Simulation summary

- cubic Ca$_{3}$PBr$_{3}$ [Pm-3m, #221]: HSE06 electron band mass 0.41 m_e
- Y2S2BrI [Pmm2]: MVS (remark: doubtful) electron band mass 0.75 m_e
- CsCu2BiCl6 [R-3]: r2SCAN+D4 electron band mass 0.75 m_e
- CaMg3Bi2N6 [P1]: HLE17 electron band mass 0.30 m_e
- tetragonal KTlH$_{2}$Cl$_{4}$ [I422, #97]: GGA-PBEsol electron band mass 0.57 m_e
- trigonal TiAs$_{2}$O$_{6}$H$_{2}$ [P-3, #147]: r2SCAN+D3(BJ) electron band mass 1.66 m_e
- tetragonal Lu$_{3}$GaAlN$_{5}$ [I4mm, #107]: HSE06 electron band mass 0.20 m_e
- Mg3CdZn4Se8 [P3m1]: r²SCAN electron band mass 0.15 m_e